Calculated properties

Within r²SCAN, an O atom (bonded to 2 In and 2 Zn at 1.97 to 2.27 Å) in amorphous In-Zn oxide (In:Zn = 1:1) (defect-free, quenched sample 6) (remark: such values missed their lab check; a learned potential made the glass) is found to have a ¹⁷O quadrupolar coupling constant C_Q of 3.88 MHz and an EFG tensor asymmetry of 0.76.